Computed values

Q: What does DD-r2SCAN give for a defect pair of substitutional Si on the Hf site and substitutional W on the Hf site (SiHf–WHf) in baddeleyite-type hafnia (net spin moment: 1 μB for charge +1, 2 μB for charge 0, metastable defect configuration for charge 0) (remark: such values missed their lab check)?
A: The vertical emission energy if radiative (electron capture at charge +1) is 1.22 eV and the vertical photoionization energy (electron release from charge 0) is 3.28 eV.

Q: What does RPBE//rev-vdW-DF2 give for the surface reaction CH3CH2OH(ad) → CH3CH2O(ad) + H(ad) on ethylbenzene-modified Mo(110) (1.7 molecules nm⁻²) (1.75 nm² cell, PhEt: ethylbenzene) (remark: the search may have missed a lower arrangement of the layer; the clean surface's cell may differ in width)?
A: The energy of the transition state less that on the clean surface, both relative to the gas is 0.34 eV.

Task: estimate the PBEsol ΔSCF on r2SCAN+rVV10 geometries result for a C atom (in C9H24N3Zr; bonded to 2 H, N and C; one of 3 alike) of the adsorbed product of the step N-H* + Zr(NEtMe)4 → N-Zr(NEtMe)3* + HNEtMe on (0001)-oriented β-Si3N4 with surface concentrations of 6.0 × 10¹⁴ NH2/cm² and 6.0 × 10¹⁴ NH/cm² (adsorbed at an areal density of 0.67/nm²) (remark: its lab check passed, but had no case like this; the product may have lower forms).
Answer: core-level C 1s binding energy (from the vacuum level of the adsorbate-free surface, calibrated to one measured line) 289.44 eV

Q: What does r2SCAN+rVV10 give for the etch step (*Ge)(*Si)(*SiI)GeI → (*Ge)(*Si)GeI2 + *Si (I moving from its neighbour; once the site has reacted with 1 I2) on unpassivated Si0.5Ge0.5(100), p(2×2) buckled-dimer reconstruction (periodic slab with a lateral area of 1.22 nm²) (remark: one random arrangement of the alloy; other bonds change too; the saddle covers only a later part of the step)?
A: The change in the cell's outward dipole (at the transition state, from the surface before the step) is 0.02 e Å, the Hirshfeld charge of the reacting Ge atom (at the transition state) is 0.05 e, the Hirshfeld charge of the reacting Si atom (at the transition state) is 0.08 e and the Hirshfeld charge of the reacting I atom (at the transition state) is -0.02 e.

Q: What does DFT (r2SCAN) give for an O atom (bonded to 1 Ga and 3 Zn; 3.64 Å from the defect) at interstitial H (charge +1; as a hydroxyl; nearest metals Zn at 2.5 Å, Zn at 2.5 Å, Zn at 2.6 Å, Zn at 2.8 Å and Zn at 2.9 Å) in amorphous ternary oxide containing gallium and zinc in a mole ratio of 1 to 5 (remark: not checked against measurements; a learned potential made the glass; includes a lasting rearrangement of the glass; without the cell's charged background, about 0.2 eV higher per unit of positive charge; with the core hole its sign may differ)?
A: The initial-state O 1s binding-energy shift (relative to its element's mean in the defect-free film) is 0.38 eV and the initial-state O 1s binding-energy shift (relative to the same atom without the defect) is -0.19 eV.

Task: estimate the PBEsol on HSE06 geometries result for Y on Zr's site in HfZrO4 (Pc) (polar orthorhombic phase, Hf and Zr in alternate (001) planes, charge 0, spin 1/2, about C1 symmetry, nucleus: O with 2 Hf at 2.11 to 2.16 Å, 1 Y at 2.38 Å and 1 O at 2.39 Å, with the most spin) (remark: a lower, rearranged state exists).
Answer: isotropic ¹⁷O hyperfine coupling a -24.4 MHz, axial ¹⁷O hyperfine coupling b (A∥ = a + 2b) -69.7 MHz, quadrupole coupling eQVzz/h of ¹⁷O -6.94 MHz and net spin on the atom (in its Voronoi cell) 0.460 electrons

Task: estimate the PBEsol on HSE06 geometries result for a defect pair of substitutional F on the O site and substitutional N on the O site (FO–NO) in theta-aluminum oxide (charge -1, spin 1/2, on the O site with 3 Al at a mean 1.83 Å and the O site with 4 Al at a mean 1.93 Å, about C1 symmetry, nucleus: O with 4 Al at 1.80 to 1.98 Å, 1.8 Å from the atom with the most spin) (remark: this charge is never the stable one).
Answer: isotropic ¹⁷O hyperfine coupling a -72.5 MHz, axial ¹⁷O hyperfine coupling b (A∥ = a + 2b) -3.77 MHz, quadrupole coupling eQVzz/h of ¹⁷O -0.56 MHz and net spin on the atom (in its Voronoi cell) 0.038 electrons

Task: estimate the r2SCAN+rVV10//rev-vdW-DF2 result for the reaction Hf(HN(CH3)2)(N(CH3)2)3(NH2)* → Hf(N(CH3)2)3(NH2)* + HN(CH3)2* on Hf/N-terminated HfN(100) (remark: this method puts whole depositions too far uphill).
Answer: reaction energy (each species adsorbed separately) -0.78 eV

Task: estimate the RPBE on rescaled r2SCAN geometries result for an unsupported nanowire of diameter 1.06 nm with its axis along [0001], made of Ni2Al3 (P-3m1) (32 atoms/cell, cell formula Al19Ni13) (remark: this method missed its lab check on elements' work functions).
Answer: work function 4.42 eV

Q: What does rev-vdW-DF2 give for a single Pd adatom on clean InP(110) (remark: the same calculation in r2SCAN+rVV10 missed its lab check on barriers; the adatom is metastable, as it's lower once it enters or rearranges the surface; it may sink or react before it hops; it lies within the top layers, so is no ordinary adatom)?
A: The hopping diffusion barrier in the easiest direction is 0.180 eV and the hopping diffusion barrier in the second easiest direction is 0.940 eV.

Q: What does ωB97M-V//ωB97X-D3(BJ) give for the gas-phase dissociation MgCl(NEtMe)⁻ → Mg(NEtMe)⁻ + Cl (remark: not checked against measurements)?
A: The dissociation energy at 0 K is 4.34 eV.

Q: What does RPBE//r2SCAN+rVV10 give for the etch step CH3Cl(g) → CH3 (on 1 As) + Cl (on 1 In) (CH3Cl breaking its C-Cl bond) on bare (110) surface of InAs (periodic slab with a lateral area of 1.57 nm²) (remark: not checked against measurements)?
A: The activation barrier (from the adsorbed state) is 0.71 eV, the transition-state energy (relative to the separated reactants) is 0.74 eV and the reverse barrier is 1.50 eV.

Q: What does rev-vdW-DF2 give for the elementary step AlH(CH3)2Cl* → Al(CH3)2Cl* + H* on the Al/Cu-terminated θ-CuAl2(101) surface (remark: this method missed its lab check; a bond is so stretched that an adsorbate may be little more than its pieces; no saddle was found on the path)?
A: The energy of the proposed path's top above the adsorbed reactant is 0.27 eV.

Q: What does B2GP-PLYP-D3(BJ)//ωB97X-D3(BJ) give for the gas-phase ion-pair formation e⁻ + MgCp(iPr) → MgCp⁻ + iPr⁺ + e⁻ (remark: not checked against measurements)?
A: The thermochemical threshold energy at 0 K is 8.57 eV.

Q: What does r2SCAN on HSE06 geometries give for a defect pair of substitutional Ca on the Zr site and substitutional Ta on the Zr site (CaZr–TaZr) in baddeleyite (zirconium dioxide) (charge -2, spin 1/2, about C1 symmetry, nucleus: Zr with 7 O at 2.07 to 2.27 Å, 3.46 Å from the atom with the most spin) (remark: hardly checked against measurements for such a metal; the isotropic part lacks core polarization; in a test radical the isotropic part was over 25% off the all-electron value)?
A: The axial ⁹¹Zr hyperfine coupling b (A∥ = a + 2b) is -0.82 MHz.

Q: What does optB88-vdW//rev-vdW-DF2 give for *H2O + *I → *HI + *OH on ScSi(010) (Sc/Si-terminated, cell axes c < a < b) (remark: not checked against measurements)?
A: The reaction energy (each species adsorbed separately) is 1.04 eV.